Calculations on Sr2AgIn4Ga3 (P-4m2) with r2SCAN yield a D(EF) of 0.27 per eV per atom.